| compound | case | method | average Hf-O bond length to the surface before the kick [angstrom] | F–Hf bond length to the surface before the recoil [angstrom] | d(Hf-F) within the group, prior to the kick [angstrom] | Σq_Bader of the group before the kick [e] | pre-kick Bader charge of the kicked Hf [e] | mean Bader charge on the bonded Hf neighbors before the kick [e] |
|---|---|---|---|---|---|---|---|---|
| rearranged form of bare monoclinic HfO2(001), then modified (O replaced by 2 F: 0.9 per nm²) | recoil ejection of HfF from the surface, kick along the outward normal to the group HfF as a whole with ligands that it shared with its neighbours, which has 6 Hf-O and 1 F-Hf bonds to the surface and whose Hf lies 1.42 Å below the highest atom, 1.06 nm² cell at 0 K | r2SCAN | 2.17 | 2.01 | 2.33 | 1.88 | 2.63 | 2.56 |